Formula, Symmetry, Case, Method, Remark, Result
"reaction of adsorbed TiF4 with adsorbed hydrogen to form adsorbed TiF3 and adsorbed HF on Si/Ti-terminated C54-TiSi2(131), with cell axes ordered a < b < c", -, -, optB88-vdW//rev-vdW-DF2, "the same calculation in rev-vdW-DF2 missed its lab check; the saddle is only one stage's, and another may be higher; DFT didn't follow the whole path", "ETS − EIS, with the reactants adsorbed separately as the initial state 1.25 eV"
"NH2/NH-terminated β-Si3N4(0001) (6.0 and 6.0 nm⁻², respectively)", -, "reaction Ga-N-H* + BCl3 → Ga-N-BCl2* + HCl (next cycle's ligand exchange; following N-H* + GaMe3 → N-GaMe2* + CH4 and then N-GaMe2* + NH3 → N-GaMe(NH2)* + CH4 and then N-GaMe(NH2)* + NH3 → N-Ga(NH2)2* + CH4; the grafted Ga is bonded to one N and one NH2 of the surface), A_cell = 1.50 nm²", r2SCAN+rVV10, so low a frequency is only rough, TS imaginary frequency (lower bound) 154 cm⁻¹
transition state for S diffusion into Al/Rh-terminated RhAl(110), -, "1.3 S atoms/nm², between the most stable surface site and the most stable site 2.15–4.3 Å below the surface", rev-vdW-DF2, the saddle leads to a state with a displaced host atom, vertical position of S above the clean surface's outermost atoms -2.73 Å; d_min(S–Al) 2.16 Å; d_min(S–Rh) 2.17 Å; atoms-in-molecules (AIM) charge of sulfur -1.16 e
near-interfacial nitrogen vacancy in the HfO2/GaN(0001) system, -, "6.2-Å depth in GaN relative to interface 2, (000-1) (N-polar) GaN face adjoining HfO2, bonded to 4 Ga atoms", HSE06, one site in one model; this method missed its lab check, effective correlation energy U for defect charge q = +2 -0.15 eV; effective correlation energy U for defect charge q = +1 2.58 eV; effective correlation energy U for defect charge q = 0 0.01 eV
NiSi, "Pnma, orthorhombic", "Zn randomly substituted for Si, c = 3.1/100 per lattice site, or 6% relative to Si sites only, static ions, directional average", PBEsol + Kubo-Greenwood, "over 15% unsure, as the sampled cells differ; the extrapolation to zero broadening is over 20% unsure", residual resistivity ρ0 12.3 micro-ohm cm; residual resistivity per unit defect concentration 3.9 μΩ cm per % of sites
amorphous oxide of Ga and Zn in the atomic ratio 1:1, -, "O atom (bonded to 1 Ga and 2 Zn; 3.85 Å from the defect) at an O vacancy (charge 0; the missing O was bonded to 2 Ga and 1 Zn; nearest metals Ga at 1.4 Å, Zn at 1.9 Å, Ga at 2.0 Å, Ga at 3.3 Å and Ga at 3.4 Å)", HSE06 on r2SCAN geometries, such values missed their lab check; a learned potential made the glass, C_Q(¹⁷O) 5.15 MHz
MgF2(110), -, "reaction Mg* + 2 F* + CH3COOH(g) → Mg vacancy + MgF(CH3COO)(g) + HF(g) at a top Mg atom (originally bonded to 5 F), 1.58 nm² cell", rev-vdW-DF2//r2SCAN+rVV10, r2SCAN+rVV10 missed its lab check on which materials etch, "overall reaction energy, normalized per atom removed 5.02 eV"
wurtzite GaN, "P6_3mc, hexagonal", "Sc_Ga–H_i pair, charge -1, atom: N with 3 Ga at 1.90 to 1.95 Å and 1 Sc at 2.08 Å, 2.1 Å from the defect", r2SCAN ΔSCF, such values missed their lab check, ΔBE(N 1s) vs. defect-free bulk -1.09 eV; N 1s initial-state CLS vs. defect-free bulk -1.14 eV; core-hole screening component of the nitrogen 1s XPS chemical shift vs. the defect-free crystal 0.05 eV
"hydroxylated monoclinic HfO2(-111), with 2.3 terminal OH and 2.3 bridging OH per nm²", -, "surface Hf atom (bonded to 6 O, and to Cl of the adsorbate; 1.8 Å below the adsorbate-free surface's top heavy atom; one of 2 alike) beside intact adsorbed InCl3, coverage 0.76 per nm²", r2SCAN ΔSCF on r2SCAN+rVV10 geometries, "its lab check passed, but had no case like this; less sure for a transition metal in a compound", "hafnium 4f7/2 core-electron binding energy shift (ΔCEBE) from the same level in the substrate 0.10 eV; Hf 4f7/2 XPS shift due to initial-state effects, measured from the substrate's own peak 0.07 eV; final-state contribution to the Hf 4f7/2 core-level shift relative to the substrate peak 0.03 eV"
the reaction SiH4* → SiH3* + H* on Si-terminated NbSi2(10-12) precovered with 16.9 Nb per nm², -, 1.53 nm² cell, harmonic transition-state theory on optB88-vdW//rev-vdW-DF2, the same calculation in rev-vdW-DF2 missed its lab check on clean surfaces' barriers; the surface itself rearranges; counts from the reactant's rearranged layer; the layer is metastable, log10 of the fraction of gas-phase collisions with the surface that lead to reaction at 300 °C 0.0
intermediate in the aqueous cleavage of the Si-N bond of Si(OH)3-NHSi(NH2)3 (a cluster model of silicon nitride) by HF2⁻, -, "3 further explicit waters, etchant at 1 mol/L, associative path; at this point: adduct", ωB97M-V/SMD//B3LYP-D4, -, Wiberg bond index (WBI) for the Si-N bond to the departing group 0.41; IAO net charge q(Si) of the central atom 1.89 e; IAO partial charge of the leaving nitrogen atom -0.95 e; Wiberg bond index of the newly formed Si–F bond 0.50
ZrHfO4, "Pc, monoclinic", "Al_Hf–Ga_Hf pair, polar orthorhombic phase, Hf and Zr in alternate (001) planes, charge -1, spin 1/2, about C1 symmetry, nucleus: Zr with 7 O at 2.05 to 2.34 Å, 3.5 Å from the atom with the most spin", DD-PBE0 on HSE06 geometries, this charge is never the stable one; the isotropic part is numerically unsure by about 3 MHz; the isotropic part lacks core polarization, isotropic ⁹¹Zr HFCC 3.11 MHz
θ-Al2O3, C2/m, "Mg on Al's site next to interstitial H, charge 0, C1 symmetry, local vibrational mode: the highest of 2, mainly a stretch of O-H", PBEsol at r2SCAN's lattice, "rough, as the stretch pulls hard on its neighbours", harmonic wavenumber 2872 cm⁻¹
acid dissociation [Fe(C6H6O7)(H2O)3] ⇌ [Fe(C6H5O7)(H2O)3]⁻ + H⁺ in water, -, "ligand, in any protonation state: citrate", ωB97M-V/SMD//B3LYP-D4 with 12 explicit outer waters, this method missed its lab check; the method's mean absolute error on like measurements is 1.6 log units, −log₁₀ Ka (T = 25 °C) 2.2; standard Gibbs free energy of reaction at 25 °C 12.7 kJ mol⁻¹
"aqueous conversion of [Ge(C3H2O4)2(OH)(H2O)]⁻ (octahedral, singlet, ligand bound by 4 carboxyl O) to [Ge(C3H2O4)(C3H3O4)(OH)2]⁻ (trigonal bipyramidal, singlet, ligand bound by 3 carboxyl O, protonated at carboxyl O)", -, "balanced by liquid water; ligand, in any protonation state: malonate", ωB97M-V/SMD//B3LYP-D4 with no outer waters, not checked against measurements, ΔG° at 25 °C 7.5 kJ mol⁻¹
rhombohedral AlLaO3, "R-3c, rhombohedral", "Hf_Al–Si_Al pair, charge +2, atom: Hf with 6 O at 2.01 to 2.06 Å, part of the defect", r2SCAN ΔSCF, "such values missed their lab check, which had only other elements; the frozen core may make Hf's shifts 10 to 20% too large", Hf 4f core-level binding energy shift relative to substitutional Hf on the Al site in charge state +1 0.21 eV; initial-state Hf 4f binding-energy shift with respect to the Hf_Al defect with charge +1 0.22 eV; Hf 4f XPS shift due to final-state effects (referenced to hafnium substituting for aluminum in the +1 charge state) -0.01 eV
Pt at the Σ13 (431)[-111] symmetric tilt grain boundary in bcc Mo, -, one segregated atom for every 1.01 nm² of boundary, PBEsol, only its sign in r2SCAN was checked against measurements, "Rice-Wang change in work of separation per solute atom, solute at its most stable site on either fracture surface (negative if embrittling) -0.53 eV"
AlN, "P6_3mc, hexagonal", "Se replacing N at an edge-type threading dislocation with an a-type Burgers vector, Burgers vector 1/3⟨11-20⟩, line along [0001], glide plane (1-100), core structure: 4 ring, one defect per 10.0 Å of line", HSE06 on r2SCAN geometries, "the same calculation in r2SCAN missed its lab check in Si; the clean core has a lower form, which was corrected for; the core shifts or is rebuilt, so it depends on the defects' spacing", binding energy to the dislocation (positive = attractive) at a Fermi level 0.5 eV above the VBM 3.38 eV; binding energy to the dislocation (positive = attractive) at a Fermi level 3.72 eV above the VBM 3.79 eV
amorphous Ta2O5 with 4.7 OH groups/nm², -, "C atom (bonded to 3 H and Si; one of 3 alike) of intact adsorbed SiMe3(NMe2), adsorbate coverage of 0.79 per nm²", r2SCAN ΔSCF on r2SCAN+rVV10 geometries, "not checked against measurements; one small patch, and a learned potential made the glass; the surface is metastable, as it has a lower form; at best metastable, as a reacted form is lower", "C 1s core-level shift relative to C bonded to 3 H and one Si in gas-phase SiMe3(NMe2) -0.93 eV; C 1s BE shift (initial-state only, vs. C bound to 3 H and Si in TMSDMA gas) 0.17 eV; electronic relaxation component of the C 1s core-electron binding energy (CEBE) shift from C coordinated by 3 H and one Si in gas-phase N,N-dimethyltrimethylsilylamine -1.10 eV"
solid In(C9H15O2)3 (C9H15O2 has SMILES CCCCC(C(C)=O)=C(C)[O-]), -, "molecular crystal, space group P-1, 2 formula units per primitive cell, hypothetical packing copied from the Co analogue", r2SCAN+rVV10//rev-vdW-DF2, the same calculation in rev-vdW-DF2 missed its lab check on differences between like compounds, "magnitude of the static lattice energy (vibrations neglected) 200.2 kJ mol⁻¹; ΔH_subl at 298 K (est., static energy less 2RT) 195.3 kJ mol⁻¹"
"amorphous mixed oxide of indium, gallium and zinc in the atomic proportions 1:2:1", -, "99 O atoms, defect-free, melt-quenched sample 5", r2SCAN, not checked against measurements; a learned potential made the glass, "initial-state O 1s BE shift vs. the overall O mean, averaged over the 13 atoms with 2 Ga and 1 Zn nearest neighbors -0.09 eV; initial-state O 1s BE shift vs. the overall O mean, averaged over the 4 atoms with 2 Ga and 2 Zn nearest neighbors 0.12 eV; initial-state contribution to the oxygen 1s binding-energy shift, averaged over the 7 atoms bonded to 3 Ga and referenced to the average of all oxygen atoms 0.54 eV; initial-state O 1s BE shift vs. the overall O mean, averaged over the 3 atoms with 1 Ga and 3 Zn nearest neighbors 0.51 eV; initial-state O 1s BE shift vs. the overall O mean, averaged over the 8 atoms with 2 In and 1 Ga nearest neighbors -0.21 eV; initial-state O 1s BE shift vs. the overall O mean, averaged over the 4 atoms with 2 In and 2 Ga nearest neighbors 0.31 eV"
"F-bearing amorphous SiO2, rearranged", -, "one impact of a neutral 50 eV Ar atom, incident at 30° from the normal, on a line that passes 1.22 Å from F at the top and 0.88 Å from O 3.1 Å below the top, slab at 0 K, at the moment of the greatest force on the projectile", RPBE on r2SCAN geometries, "not checked against measurements; one trajectory, not a mean; a learned potential made the glass", potential energy referenced to the undisturbed surface and a distant projectile 22.31 eV
"amorphous mixed oxide of indium, gallium and zinc in the atomic proportions 3:2:1", -, "In atom (bonded to 6 O; 3.85 Å from the defect) at an O vacancy holding one H (charge -1; as H on metal; the missing O was bonded to 1 In, 1 Ga and 1 Zn; nearest metals In at 1.9 Å, Ga at 2.0 Å, Zn at 2.4 Å, In at 2.5 Å and Ga at 3.0 Å)", HSE06 on r2SCAN geometries, "such values missed their lab check, which had only other elements; a learned potential made the glass; it may ionize in a larger cell; metals trap two of the electrons, and in HSE06 such forms are almost never as stable as charge +1; includes a lasting rearrangement of the glass", QCC C_Q for In-115 -229 MHz
"thermal ALD process for MoSi2 with a MoO2Br2 dose, then a Si2H6 dose, on Mo/Si-terminated tetragonal MoSi2(110)", -, "doses: 10 Pa for 2 s then 100 Pa for 10 s, with 5 s purges", a mean-field microkinetic model on rev-vdW-DF2 (worse than guessing on published processes), "this model missed its lab check; some by-products' volatility is assumed; no growth of MoSi2, with solid SiO2 favoured; that may be false, as this functional puts deposition too far uphill", net per-cycle Mo growth at 400 °C 0.00 atoms/nm²; net per-cycle Si growth at 400 °C 0.00 atoms/nm²